monoclinic LaYSc₂O₆ [Cm] | HSE06 | calculated bandgap: 4.8 eV